crystal & symmetry & case & functional & remark & result \\
\hline
Ta on the Al site at the coincidence interface between RuAl(110) and O-terminated α-quartz SiO2(0001) & - & on the most strongly compressed Al site, 1.26 nm²/solute, 10:6 matched surface cells, rotated 0°, SiO2 strained by 1.1%/-1% & r²SCAN & not checked against measurements; an idealized interface, with no sites tried inside the SiO2; the partner has distorted; may not be fully relaxed; the host has moments that may be an artifact; the interface was relaxed in a higher electronic state & impurity segregation energy with respect to a substitutional lattice site in bulk RuAl (negative if bound) 0.61 eV \\
a single Mo adatom on Au(111) under 3% of biaxial tension & - & - & transition-state theory on RPBE with r²SCAN+rVV10's prefactor & not checked against measurements; a lower route may have been missed; a lower site may have been missed; the adatom is metastable, as it's lower once it enters or rearranges the surface; functionals disagree on its spin & k_hop per path along the easiest direction (T = 25 °C) 9.8 s⁻¹; k_hop per path along the easiest direction (T = 100 °C) 1900 s⁻¹; k_hop per path along the easiest direction (T = 250 °C) 770000 s⁻¹; k_hop per path along the easiest direction (T = 400 °C) 2.1e+07 s⁻¹ \\
a 4-layer stack of MoSe2 in AbA BaB AbA BaB stacking & - & sites lettered from the bottom, anions in capitals & rev-vdW-DF2 & not checked against measurements; sensitive to the choice of valence shells & interlayer E_bind (per interface) 22.99 meV/Å^2 \\
amorphous oxide with a metal composition of In:Ga:Zn = 2:3:1 & - & O atom (bonded to 2 Ga and 1 Zn; 2.62 Å from the defect) at interstitial H (charge -1; as a hydroxyl; nearest metals Ga at 2.6 Å, Ga at 2.6 Å, Ga at 2.8 Å, Ga at 3.4 Å and Zn at 3.4 Å) & LAK on r²SCAN geometries & such values missed their lab check; a learned potential made the glass; it may ionize in a larger cell; metals trap two of the electrons, and in HSE06 such forms are almost never as stable as charge +1 & ¹⁷O C_Q 4.12 MHz \\
hydroxylated monoclinic HfO2(-111) with 2.3 terminal and 2.3 bridging OH/nm² & - & reaction O-Hf(OtBu)3* + H2O → O-Hf(OH)(OtBu)2* + tBuOH (co-reactant's ligand exchange; following O-H* + Hf(OtBu)4 → O-Hf(OtBu)3* + tBuOH; the grafted Hf is bonded to two O of the surface), slab model with a 1.31 nm² lateral cell & r²SCAN+rVV10 & - & Hf-O internuclear distance across the new bond in the optimized product structure 2.07 Å \\
RhSi (rhodium silicide) & P213, no. 198 & B20 structure, shear plane (001), shear direction [010], other stress components held at zero & PBEsol & the same calculation in r2SCAN missed its lab check & ideal shear strength (ISS) taken as the first peak in true stress 11.1 GPa \\
2H-aluminum nitride & - & sulfur substitutional on nitrogen paired with a lithium substitutional on aluminum, charge +2, spin 3/2, about C3v symmetry, nucleus: S with 3 Al at 2.27 Å and 1 Li at 2.30 Å, part of the defect, 2.98 Å from the atom with the most spin & DD-PBE0 on HSE06 geometries & the ground state is unsure; the isotropic part lacks core polarization & A_iso(³³S) 25.3 MHz; ³³S axial hyperfine coupling constant b (where A∥ = a + 2b) 2.95 MHz \\
Σ = 9 (221)[1-10] symmetrical tilt boundary in fcc Al & - & 0 K tensile test along the GB normal without lateral cell relaxation, 450 eV cutoff, 80-site bicrystal with a minimum width of 5.6 Å and a boundary every 14 Å & r²SCAN & - & average transverse stress at the maximum normal stress, tensile positive 8.5 GPa; shear stress τ on the boundary plane at maximum σ_n 0.0 GPa \\
the first intermediate in the aqueous cleavage of the Si-H bond of Si(SiH3)2(OH)-H (a cluster model of silicon) by water (helped by H3PO4) & - & 3 further explicit waters, etchant at 1 mol/L, associative path; at this point: adduct & ωB97M-V/SMD//B3LYP-D4 & - & Si–H(leaving group) Wiberg bond index 0.80; central Si atomic charge (IAO) 0.74 e; partial charge on the leaving hydrogen from intrinsic atomic orbital analysis -0.24 e \\
incoming I atom adsorbed on Ru(0001) with 4.9 I per nm² already on the surface & - & slab area 1.02 × 10⁻¹⁴ cm² per cell & rev-vdW-DF2 & - & nearest-neighbour I_ads–Ru_surf distance 2.67 Å \\
non-crystalline Ga-Zn oxide of metal composition Ga:Zn = 5:1 & - & Ga atom (bonded to 4 O at 1.84 to 1.89 Å) (the lower in coupling of 2 such), quenched sample no. 7, free of defects & r²SCAN with semicore states & such values missed their lab check; a learned potential made the glass & ⁷¹Ga quadrupolar coupling constant C_Q -16.7 MHz \\
InAlP2 (P-4m2) with Zn on 12.5% of the In sites (1.4×10²¹ cm⁻³) & - & ordered alloy, periodic array of neutral dopants, at the undoped r2SCAN lattice, no spin-orbit coupling & TASK on r²SCAN geometries & not checked against measurements & E_c(0.21 of Γ→Z) − E_CBM in the undoped host 0.113 eV; change on doping in the energy of the conduction valley at 0.21 of the way from Γ to Z relative to the band edge -0.025 eV; conduction valley energy at R relative to the CB edge, undoped host 0.117 eV; change in the R-point conduction valley energy measured from the band edge due to doping -0.020 eV \\
gas-phase dissociative electron attachment e⁻ + Pt(CO)2(PMe3) → Pt(CO)2⁻ + PMe3 & - & - & ωB97M-V//ωB97X-D3(BJ) & not checked against measurements & thermochemical reaction threshold ΔE(0 K) 0.57 eV \\
adsorbate-free β-Ga2O3(010) & - & reaction H2 → H* + H* (dissociative adsorption), slab model with a 1.37 nm² lateral cell & r²SCAN+rVV10 & - & transition-state Bader charge of the reacting Ga atom 1.86 e; transition-state Bader charge of the reacting O atom -1.23 e \\
non-crystalline In-Ga oxide of metal composition In:Ga = 1:5 & - & O atom (bonded to 1 In and 2 Ga; 2.67 Å from the defect) (the lower in coupling of 2 such) at interstitial H (charge +1; as a hydroxyl; nearest metals Ga at 2.4 Å, Ga at 2.5 Å, In at 2.5 Å, Ga at 2.7 Å and Ga at 3.3 Å) & r²SCAN & such values missed their lab check; a learned potential made the glass & ¹⁷O C_Q 5.99 MHz; asymmetry η_Q of the quadrupole coupling tensor 0.57 \\
Cu (copper) & Fm-3m, no. 225 & ordered substitutional alloy with Zr occupying 1/16 of the Cu sites, neutral Fmmm Cu15Zr cell, [110] uniaxial tensile loading, all other stresses relaxed to zero & RPBE & - & true stress σ at a tensile strain of 1% 0.87 GPa; true stress σ at a tensile strain of 2.5% 1.95 GPa; true stress σ at a tensile strain of 5% 2.92 GPa; true stress σ at a tensile strain of 5.6% 2.98 GPa; true stress σ at a tensile strain of 6.2% 3.02 GPa; true stress σ at a tensile strain of 7.5% 2.94 GPa \\
adsorbed cyclo-CCHCHCHCHCH on the (100) surface of rhodium & - & - & r²SCAN+rVV10//rev-vdW-DF2 & the same calculation in rev-vdW-DF2 missed its lab check & E_f (vs. CH4(g), H2(g)) 5.42 eV \\
W & Im-3m & randomly placed Ga atoms on W sites, 3.0 per 100 lattice sites & PBEsol & - & d_min(Ga–Ga) 2.76 Å; d_min(Ga–W) 2.72 Å; d_min(W–W) 2.66 Å \\
a 3-atom Pd cluster on Ir(111) & - & lowest form found, unreacted with the surface & r²SCAN+rVV10 & this method missed its lab check & per-atom dissociation energy of the supported cluster into isolated adatoms 0.18 eV; E_detach (one atom to an isolated adatom) 0.36 eV; average energy per atom needed to remove all atoms of the cluster from the surface to vacuum as free atoms 4.19 eV \\
non-crystalline Ga-Zn oxide of metal composition Ga:Zn = 1:2 & - & Zn atom (bonded to 4 O; 2.52 Å from the defect) at interstitial H (charge +1; as a hydroxyl; nearest metals Zn at 2.3 Å, Zn at 2.5 Å, Ga at 2.6 Å, Zn at 2.8 Å and Ga at 2.9 Å) & r²SCAN & such values missed their lab check; a learned potential made the glass; includes a lasting rearrangement of the glass & QCC C_Q for Zn-67 -12.1 MHz; asymmetry η_Q of the quadrupole coupling tensor 0.84 \\
wurtzite BeO & P63mc & vacancy of O, net spin 1 μB at charge -1 and 0 μB at charge -2 & HISS & one charge is never the lowest (negative U) & configuration-coordinate difference ΔQ between the q = -1 and q = -2 equilibrium geometries 3.47 amu^½ Å; largest shift in atomic position between the relaxed -1 and -2 charge states 0.58 Å \\
GaAlSb2 (gallium aluminum antimonide) & P-4m2, no. 115 & nitrogen substitutional on antimony, alloy with ordered site occupancies & HSE06 & - & distance between N and its nearest neighbor Al in the 0 charge state 1.97 Å; nitrogen displacement from the lattice site in the 0 charge state 0.06 Å; distance between N and its nearest neighbor Al in the -2 charge state 1.84 Å; nitrogen displacement from the lattice site in the -2 charge state 0.80 Å \\
amorphous In-Ga oxide (In:Ga = 1:1) & - & O atom (bonded to 2 In and 2 Ga; 2.88 Å from the defect) at an O vacancy (charge +2; the missing O was bonded to 3 Ga; nearest metals Ga at 2.0 Å, Ga at 2.2 Å, Ga at 2.3 Å, Ga at 3.2 Å and In at 3.5 Å) & HSE06 on r²SCAN geometries & such values missed their lab check; a learned potential made the glass & ¹⁷O C_Q 3.50 MHz \\
substrate-free HfO2 film 6 cation layers thick, cut parallel to the (001) plane of the monoclinic P21/c crystal & - & 2x1 cell, bare film, Ba-doped at 1 Hf sites with 1 O vacancy, cell area 53 Å², dopants in the 2nd cation layer & r²SCAN+rVV10 & this method missed its lab check & E_seg of Ba referenced to the middle of the film, negative = favorable -1.425 eV per Ba \\